Computed values

ωB97M-V//ωB97X-D3(BJ) run on gas-phase Rh(C2H4)2(acac) + HF oxidative addition yielding RhH(C2H4)2(acac)F, acac: acetylacetonate (remark: this method missed its lab check on transition metals' reaction enthalpies) finished: reaction enthalpy ΔHr (298 K) = 54.1 kJ/mol, ΔG_rxn (100 °C, 1 bar) = 102.4 kJ/mol, ΔG_rxn (200 °C, 1 bar) = 115.5 kJ/mol, ΔG_rxn (300 °C, 1 bar) = 128.5 kJ/mol, ΔG_rxn (400 °C, 1 bar) = 141.5 kJ/mol
PBE0-D3(BJ)//ωB97X-D3(BJ) run on insertion reaction Ti(CH3)Cl3 + SiF2 → Ti(SiF2CH3)Cl3 in the gas phase (remark: the same calculation in ωB97M-V missed its lab check on transition metals' reaction enthalpies) finished: reaction enthalpy ΔHr (298 K) = -146.6 kJ/mol
ωB97M-V//ωB97X-D3(BJ) run on gas-phase oxidative addition NbHCp2 + HI → NbH2Cp2I (remark: this method missed its lab check on transition metals' reaction enthalpies) finished: reaction enthalpy ΔHr (298 K) = -173.0 kJ/mol, ΔG_rxn (100 °C, 1 bar) = -106.6 kJ/mol, ΔG_rxn (200 °C, 1 bar) = -88.5 kJ/mol, ΔG_rxn (300 °C, 1 bar) = -70.2 kJ/mol, ΔG_rxn (400 °C, 1 bar) = -51.9 kJ/mol
PBE0-D3(BJ)//ωB97X-D3(BJ) run on gas-phase reaction MoO2Br2 + Si(OOH)(OSiH3)3 → MoO(OOSi(OSiH3)3)(OH)Br2, second reactant: a molecular model of a hydroperoxide; surface modeled: silica (remark: not checked against measurements; the new group bends back onto the metal, which a surface may not allow) finished: reaction enthalpy ΔHr (298 K) = -19.0 kJ/mol
r2SCAN-D4//ωB97X-D3(BJ) run on the gas-phase abstraction Ru(CH3)Cp(CO)2 + Cl → Ru(CH2)Cp(CO)2 + HCl (remark: the same calculation in ωB97M-V missed its lab check on transition metals' reaction enthalpies) finished: reaction enthalpy ΔHr (298 K) = -31.1 kJ/mol
r2SCAN-D4//ωB97X-D3(BJ) run on gas-phase formation of Ga(C2H5)I2 and C2H6 from Ga(C2H5)2I and HI by protonolysis finished: reaction enthalpy ΔHr (298 K) = -145.5 kJ/mol
CCSD(T)//ωB97X-D3(BJ) run on the gas-phase protolysis SiH(CH3)3 + CH3C(O)OH → SiH(CH3)2(OC(CH3)(O)) + CH4 finished: reaction enthalpy ΔHr (298 K) = -103.8 kJ/mol
r2SCAN-D4//ωB97X-D3(BJ) run on protolytic cleavage of a ligand from InCl3 by (CH3)2NNH2 yielding In(CH3N(CH3)NH)Cl2 and HCl in the gas phase finished: reaction enthalpy ΔHr (298 K) = 72.0 kJ/mol
r2SCAN-D4//ωB97X-D3(BJ) run on the gas-phase ligand exchange SiH2F2 + BH3 → SiH3F + BH2F (remark: not checked against measurements) finished: reaction enthalpy ΔHr (298 K) = 1.0 kJ/mol
PBE0-D3(BJ)//ωB97X-D3(BJ) run on the gas-phase insertion Pt(CH3)2(CO)2 + SiF2 → Pt(SiF2CH3)(CH3)(CO)2 (remark: the same calculation in ωB97M-V missed its lab check on transition metals' reaction enthalpies) finished: reaction enthalpy ΔHr (298 K) = -249.2 kJ/mol
ωB97M-V//ωB97X-D3(BJ) run on gas-phase protolysis Cu(P(CH3)3)(acac) + HCOOH → Cu(P(CH3)3)(HCOO) + Hacac, Hacac: acetylacetone (enol), acac: acetylacetonate (remark: this method missed its lab check on transition metals' reaction enthalpies) finished: reaction enthalpy ΔHr (298 K) = 7.1 kJ/mol, ΔG_rxn (100 °C, 1 bar) = -1.0 kJ/mol, ΔG_rxn (200 °C, 1 bar) = -3.2 kJ/mol, ΔG_rxn (300 °C, 1 bar) = -5.4 kJ/mol, ΔG_rxn (400 °C, 1 bar) = -7.6 kJ/mol
PW6B95-D3(BJ)//ωB97X-D3(BJ) run on the gas-phase protolysis TaI5 + CH3CH(CH3)OH → Ta(CH3CH(CH3)O)I4 + HI (remark: the same calculation in ωB97M-V missed its lab check on transition metals' reaction enthalpies) finished: reaction enthalpy ΔHr (298 K) = -52.7 kJ/mol